Simulation summary

clean monoclinic ZrO₂(1̄11) slab, Br atom (in Br3Si; bonded to Si, and to Zr of the surface) of reacted SiBr4 (split into Br3Si (on O and Zr) and Br (on Zr)), adsorption density 0.75 nm⁻² by PBEsol ΔSCF on r2SCAN+rVV10 geometries (remark: not checked against measurements; other products may be lower) -> Br 3d5/2 BE shift (reference: Br attached to Si in SiBr₄ vapor) -0.78 eV
bare, unpassivated (100) TiN, Br atom (bonded to Ti, and to Ti of the surface; one of 4 alike) of intact adsorbed TiBr4, adsorption density 0.86 nm⁻² by PBEsol ΔSCF on r2SCAN+rVV10 geometries (remark: not checked against measurements) -> Br 3d5/2 binding energy shift relative to Br bonded to Ti in gas-phase TiBr₄ (work function of the adsorbate-free surface added) -3.72 eV
non-crystalline HfO₂ carrying 6.7 fluorine atoms per nm² of surface, Br atom (bonded to Hf of the surface) of reacted HBr (split into Br (on Hf) and H (on O)), adsorption density 0.84 nm⁻² by HSE06 ΔSCF on r2SCAN+rVV10 geometries (remark: not checked against measurements; one small patch, and a learned potential made the glass; the surface is metastable, as it has a lower form; other products may be lower) -> Br 3d5/2 BE shift (reference: Br attached to H in HBr vapor) -3.74 eV